DFT (r2SCAN) run on LaPdCuGa2 (P4/nmm) finished: optical absorption per unit volume of a small spherical particle in water between 400 and 700 nm = 28 μm²/μm³, optical absorption per unit volume of a small spherical particle in water between 700 and 1350 nm = 4.9 μm²/μm³
r2SCAN+U run on Bi1 Co1 O6 Rh1 (P312, #149) finished: optical absorption per unit volume of a small spherical particle in water between 400 and 700 nm = 16 μm²/μm³, optical absorption per unit volume of a small spherical particle in water between 700 and 1350 nm = 16 μm²/μm³
DFT (r2SCAN) run on Ti1 V4 W3 (P4/mmm, #123) finished: optical absorption per unit volume of a small spherical particle in water between 400 and 700 nm = 11 μm²/μm³, optical absorption per unit volume of a small spherical particle in water between 700 and 1350 nm = 5.0 μm²/μm³
DFT (r2SCAN) run on Rh12 Ti3 V1 (P4/mmm, #123) finished: optical absorption per unit volume of a small spherical particle in water between 400 and 700 nm = 6.2 μm²/μm³, optical absorption per unit volume of a small spherical particle in water between 700 and 1350 nm = 2.5 μm²/μm³
DFT (r2SCAN) run on Ba2 In2 Mg2 Sr1 (R-3m, #166) finished: optical absorption per unit volume of a small spherical particle in water between 400 and 700 nm = 20 μm²/μm³, optical absorption per unit volume of a small spherical particle in water between 700 and 1350 nm = 4.8 μm²/μm³
DFT (r2SCAN) run on WMnAl2 (P4mm) finished: optical absorption per unit volume of a small spherical particle in water between 400 and 700 nm = 6.0 μm²/μm³, optical absorption per unit volume of a small spherical particle in water between 700 and 1350 nm = 1.3 μm²/μm³
r2SCAN+rVV10 run on Al1 Au1 Br5 (C2/c, #15) finished: optical absorption per unit volume of a small spherical particle in water between 400 and 700 nm = 4.7 μm²/μm³, optical absorption per unit volume of a small spherical particle in water between 700 and 1350 nm = 14 μm²/μm³
DFT (r2SCAN) run on Ag5ZnGa6 (C2/m) finished: optical absorption per unit volume of a small spherical particle in water between 400 and 700 nm = 7.0 μm²/μm³, optical absorption per unit volume of a small spherical particle in water between 700 and 1350 nm = 2.2 μm²/μm³
r2SCAN+rVV10 run on As5 Hf1 La4 (I4, #79) finished: optical absorption per unit volume of a small spherical particle in water between 400 and 700 nm = 11 μm²/μm³, optical absorption per unit volume of a small spherical particle in water between 700 and 1350 nm = 3.3 μm²/μm³
DFT (r2SCAN) run on Al1 Ca1 Cu2 Zn1 (Imm2, #44) finished: optical absorption per unit volume of a small spherical particle in water between 400 and 700 nm = 28 μm²/μm³, optical absorption per unit volume of a small spherical particle in water between 700 and 1350 nm = 2.9 μm²/μm³
DFT (r2SCAN) run on Mg1 Ni1 Rh1 Sb1 (F-43m, #216) finished: optical absorption per unit volume of a small spherical particle in water between 400 and 700 nm = 16 μm²/μm³, optical absorption per unit volume of a small spherical particle in water between 700 and 1350 nm = 11 μm²/μm³
DFT (r2SCAN) run on Cu3Au8 (C2/m) finished: optical absorption per unit volume of a small spherical particle in water between 400 and 700 nm = 31 μm²/μm³, optical absorption per unit volume of a small spherical particle in water between 700 and 1350 nm = 1.4 μm²/μm³
DFT (r2SCAN) run on Sr2Ga2Si (C2/m) finished: optical absorption per unit volume of a small spherical particle in water between 400 and 700 nm = 16 μm²/μm³, optical absorption per unit volume of a small spherical particle in water between 700 and 1350 nm = 7.0 μm²/μm³
r2SCAN+rVV10 run on Bi1 Sr4 Te3 (Pm-3m, #221) finished: optical absorption per unit volume of a small spherical particle in water between 400 and 700 nm = 2.9 μm²/μm³, optical absorption per unit volume of a small spherical particle in water between 700 and 1350 nm = 7.1 μm²/μm³
DFT (r2SCAN) run on Al1 Bi3 Pd12 (P4/mmm, #123) finished: optical absorption per unit volume of a small spherical particle in water between 400 and 700 nm = 12 μm²/μm³, optical absorption per unit volume of a small spherical particle in water between 700 and 1350 nm = 3.3 μm²/μm³
DFT (r2SCAN) run on TiCuZnIn (Pmmm) finished: optical absorption per unit volume of a small spherical particle in water between 400 and 700 nm = 15 μm²/μm³, optical absorption per unit volume of a small spherical particle in water between 700 and 1350 nm = 6.2 μm²/μm³